Computed values

Calculations on the (001) surface of IrAl3 (space group Cmcm) (12.7 Å film) with DFT (LDA) yield a DOS near E_F (about ±0.2 eV) of 0.433 states/eV per atom.

With DFT-PBEsol, we obtain for a (112̄0)-oriented surface of Ca1 O4 Pu1 (space group R3̄m, no. 166) (d_slab = 5.8 Å) a surface energy of 0.9 J m⁻².

Calculations on the (010) surface of NaSO2Br (space group P21/m) (8.2 Å film) with hybrid DFT (HSE06) (remark: doubtful: it includes the strain energy of another functional's geometry) yield a surface energy of 0.1 J m⁻².

Calculations on a neutral N interstitial in Ag4Al7 (space group P1) (33-atom cell) with HISS yield a DOS near E_F (about ±0.4 eV) of 0.249 states/eV per atom.